formula & case & method & remark & result \\
\hline
Hf(NEtMe)4 adsorbed on bare α-Al2O3(0001) & intact molecule, surface coverage 0.73 nm^-2 & r2SCAN+rVV10 & - & shortest bond from adsorbate Hf to surface O 2.38 Å; shortest bond from adsorbate N to surface Al 1.89 Å; maximum adsorption-induced Hf–N bond length change 0.322 Å; maximum adsorption-induced C–N bond length change 0.060 Å; maximum adsorption-induced C–H bond length change -0.022 Å \\
Hf(OiPr)4 adsorbed on hydroxylated monoclinic HfO2(-111), with 2.3 terminal OH and 2.3 bridging OH per nm² & intact molecule, surface coverage 0.57 nm^-2 & r2SCAN+rVV10 & - & shortest bond from adsorbate Hf to surface O 2.23 Å; shortest bond from adsorbate O to surface Hf 2.14 Å; maximum adsorption-induced Hf–O bond length change 0.192 Å; maximum adsorption-induced C–O bond length change 0.050 Å \\
HfCp(NMe2)3 adsorbed on dried amorphous SiO2, with strained, exposed Si and 1.4 free OH per nm² & intact molecule, surface coverage 0.69 nm^-2 & r2SCAN+rVV10 & partly dissociated, with a bond stretched by over 18%; one small patch, and a learned potential made the glass; the surface is metastable, as it has a lower form & shortest bond from adsorbate Hf to surface O 2.04 Å; shortest bond from adsorbate N to surface Si 1.84 Å; maximum adsorption-induced Hf–N bond length change 0.457 Å; maximum adsorption-induced Hf–C bond length change 0.059 Å; maximum adsorption-induced C–N bond length change 0.038 Å \\
Hf(NMe2)4 adsorbed on Ru(0001), with a quarter layer of O in hcp hollows (2×2) & intact molecule, surface coverage 0.99 nm^-2 & rev-vdW-DF2 & - & shortest bond from adsorbate Hf to surface O 2.20 Å \\